monolayer SnTe in the SnS structure (biaxial strain: +4%, starting geometry for relaxation: polar) was studied in r²SCAN (remark: not checked against measurements), where its lattice constant along the armchair direction equals 4.877 angstrom, its zigzag lattice constant equals 4.685 angstrom, its thickness measured from the bottom atomic plane to the top atomic plane equals 2.87 angstrom, its off-center displacement of the metal ions along the armchair axis equals 0.461 angstrom, its 2D polarization (in-plane) equals 310 pC/m and its Z_eff per metal atom over its polar displacement equals 4.8 e.
monolayer SnSe in the SnS structure (biaxial strain: -2%, starting geometry for relaxation: polar) was studied in r²SCAN+rVV10 (remark: not checked against measurements), where its lattice constant along the armchair direction equals 4.392 angstrom, its zigzag lattice constant equals 4.092 angstrom, its thickness measured from the bottom atomic plane to the top atomic plane equals 3.03 angstrom, its off-center displacement of the metal ions along the armchair axis equals 0.301 angstrom, its 2D polarization (in-plane) equals 279 pC/m and its Z_eff per metal atom over its polar displacement equals 5.2 e.
Within DFT-LDA, 1L-SnS (SnS-type) (initially polar structure relaxed at +2% armchair strain and fixed zigzag cell length) (remark: not checked against measurements) is found to have a lattice constant along the armchair direction of 4.108 angstrom, a zigzag lattice constant of 4.001 angstrom, a thickness measured from the bottom atomic plane to the top atomic plane of 2.83 angstrom, an off-center displacement of the metal ions along the armchair axis of 0.199 angstrom, a 2D polarization (in-plane) of 190 pC/m and a Z_eff per metal atom over its polar displacement of 4.9 e.
Within r²SCAN+rVV10, monolayer GeS in the SnS structure (structural relaxation initialized in a polar state) (remark: not checked against measurements) is found to have a lattice constant along the armchair direction of 4.596 angstrom, a zigzag lattice constant of 3.535 angstrom, a thickness measured from the bottom atomic plane to the top atomic plane of 2.60 angstrom, an off-center displacement of the metal ions along the armchair axis of 0.688 angstrom, a 2D polarization (in-plane) of 548 pC/m and a Z_eff per metal atom over its polar displacement of 4.0 e.